Simulation summary

| Crystal | Space group | Theory | Computed E_gap [eV] |
|---|---|---|---|
| trigonal BiAu3S3 (bismuth gold sulfide) | P-3m1 | r²SCAN+D4 | 0.87 |
| tetragonal Ac2SnSe3 (actinium tin selenide) | P-4m2 | hybrid DFT (HSE06) | 0.33 |